DFT results

Q: What does mBEEF give for O1 Sc6 Sn2 in Fm-3m, #225?
A: The average volume per atom is 20 Å3/atom.

Q: What does r²SCAN give for cubic CsO4Cl?
A: The frequency of the lowest Γ-point optical mode (negative values denote imaginary frequencies) is 58.54 1/cm.

Task: estimate the PET-OMat-S (machine-learned potential) result for TaRhGe in F-43m.
Answer: frequency of the lowest Γ-point optical mode (negative values denote imaginary frequencies) 175.9 1/cm

Q: What does GGA-PBEsol give for Co1 Mn1 Sn1 Ti1 in F-43m, #216 (biaxial ε_∥ = -1.5%, (001) plane)?
A: The density of states within about 0.2 eV of the Fermi energy is 0.290 states/eV per atom, the mean carrier speed at the Fermi energy is 1.611 10⁵ m/s, the E(ε) − E(0) is 7.010 meV per atom and the ⟨σ_∥⟩ (tension positive) is -5.566 GPa.

Task: estimate the PBE0-1/3 result for Ag1 F4 Y1 in P4/mmm, #123.
Answer: calculated band gap 6.4 eV

Task: estimate the revTPSS result for In3 Sb2 Te6 Y1 in Cm, #8.
Answer: calculated band gap 0.6 eV

Task: estimate the AM05 result for Be1 Se2 Zn1 in I-42d, #122.
Answer: calculated band gap 2.5 eV

Task: estimate the r²SCAN result for Lu5 O9 Y1 in P31m, #157.
Answer: harmonic average of the effective mass of holes over crystal directions 0.955 m0

Q: What does rVV10 give for Hf3S4Se2 in P3m1?
A: The incompressibility is 38 GPa.

Q: What does rVV10 give for sulfuryl dichloride in Fdd2, #43 (pressure: 6 GPa)?
A: The average volume per atom is 17 Å3/atom.

Q: What does WC give for Cd1 K4 P2 in R-3m, #166 (at the lattice parameters of K4CdAs2) (remark: doubtful)?
A: The harmonic average of the effective mass of holes over crystal directions is 2.131 m0.

Q: What does PBEsol+DMFT give for Nb1 W3 in Cmcm, #63?
A: The largest long-lived d-shell local moment in the paramagnetic state is 0.065 Bohr magnetons, the maximum instantaneous local moment of a d shell is 1.696 Bohr magnetons and the quasiparticle mass enhancement factor m*/m_b is 1.017.